Computed values

rhombohedral CrNi3 (R-3m, rhombohedral), -3.6% biaxial strain in the (0001) plane, other dimensions held | DFT-PBE | near-Fermi-level density of states (DOS, window half-width ≈ 0.2 eV): 1.374 states/eV per atom | ⟨vF⟩: 2.684 10⁵ m/s | electron spin polarization in an energy window around EF: -26.59 % | maximum atom-resolved spin moment: 0.398 μ_B | E_strain: 54.58 meV per atom | mean in-plane stress σ∥ (positive = tensile): -23.83 GPa
AuAgIn (R3m) | DFT-r2SCAN | near-Fermi-level density of states (DOS, window half-width ≈ 0.2 eV): 0.330 states/eV per atom
TiN (titanium nitride) | DFT (LDA) | near-Fermi-level density of states (DOS, window half-width ≈ 0.2 eV): 0.390 states/eV per atom | ⟨vF⟩: 7.466 10⁵ m/s
rhombohedral ordered Hf0.6Zr0.4N (R-3m, rhombohedral), +2% uniaxial strain along [1-100], other dimensions held | DFT-PBEsol | near-Fermi-level density of states (DOS, window half-width ≈ 0.2 eV): 0.327 states/eV per atom | E_strain: 6.517 meV per atom | axial stress under uniaxial loading (tensile positive): 9.129 GPa
hexagonal TaP (tantalum phosphide) (P-6m2, hexagonal) | WC | near-Fermi-level density of states (DOS, window half-width ≈ 0.2 eV): 0.150 states/eV per atom | ⟨vF⟩: 4.152 10⁵ m/s
rhombohedral HfN5Nb2Ti2 (R-3m, rhombohedral), -1.2% uniaxial strain along [11-20] | DFT-PBEsol | near-Fermi-level density of states (DOS, window half-width ≈ 0.2 eV): 0.349 states/eV per atom | E_strain: 2.019 meV per atom | axial stress under uniaxial loading (tensile positive): -5.115 GPa
orthorhombic HfNbO6Si (Imm2, orthorhombic), on the lattice of HfNbTiO6 | DFT-PBE | near-Fermi-level density of states (DOS, window half-width ≈ 0.2 eV): 0.113 states/eV per atom
monoclinic GeNiPt3Si3 (Pm, monoclinic), at 8 GPa | DFT-r2SCAN | near-Fermi-level density of states (DOS, window half-width ≈ 0.2 eV): 0.247 states/eV per atom